{"formula": "InSbO3", "sg": "R-3", "xc": "HSE06", "calculated lowest direct bandgap [eV]": 4.18}
{"formula": "LiBaAgSnS4", "sg": "#82", "xc": "r2SCAN", "formation energy [eV atom⁻¹]": -1.2}
{"formula": "La8Ti8WTcSb6O48", "sg": "#149", "xc": "r2SCAN", "formation energy [eV atom⁻¹]": -2.9}
{"formula": "SrIr2SiAs", "sg": "#123", "xc": "r2SCAN", "modulus of rigidity (G) [GPa]": 52, "E [GPa]": 132}
{"formula": "V2WRu intermetallic", "sg": "#225", "xc": "PBEsol", "total magnetic moment per atom [Bohr magnetons per atom]": 0.0}
{"formula": "Cu4Al6P16S", "sg": "Fd-3m", "xc": "r2SCAN+rVV10", "formation energy [eV atom⁻¹]": -0.3}
{"formula": "Zn7Be24GeTe32", "sg": "#215", "xc": "HSEsol", "volume [Å³ per atom]": 24}
{"formula": "barium terbium gallium selenide (Ba2TbGaSe5)", "sg": "#36", "xc": "HSE06", "remark": "4f moments left out", "total magnetic moment per atom [Bohr magnetons per atom]": 0.0}
{"formula": "calcite-type InBO3", "sg": "#167", "case": "(10-14) face, atoms: relaxed in HSE06, against: InP", "xc": "HSE06, as a correction to r2SCAN+rVV10", "ionisation energy calculated with HSE06 [eV]": 8.49, "EA (HSE06) [eV]": 3.70}
{"formula": "SrSiN2", "sg": "#15", "xc": "r2SCAN", "modulus of rigidity (G) [GPa]": 93, "E [GPa]": 229}
{"formula": "As2S9", "sg": "#20", "case": "(010) face", "xc": "r2SCAN+rVV10", "E_surf [J m⁻²]": 0.1}
{"formula": "Tl3InO6", "sg": "Ia-3", "xc": "HSE06", "calculated lowest direct bandgap [eV]": 0.86, "calculated Eg^SOC [eV]": 0.82, "crystallographic density Dx [g/cc]": 9.62, "E_hull (compound itself excluded from the hull) [meV/atom]": 0}
{"formula": "Ti7CdB12Sb", "sg": "#156", "xc": "r2SCAN", "formation energy [eV atom⁻¹]": -1.0}
{"formula": "zirconium indium nitride (Zr7In3N2)", "sg": "#65", "xc": "r2SCAN", "total magnetic moment per atom [Bohr magnetons per atom]": 0.0}
{"formula": "Al3O3(PO4)", "sg": "#160", "case": "(11-23) face", "xc": "r2SCAN", "E_surf [J m⁻²]": 1.8}
{"formula": "W2Si", "sg": "I4/mcm", "xc": "r2SCAN", "modulus of rigidity (G) [GPa]": 147, "E [GPa]": 378}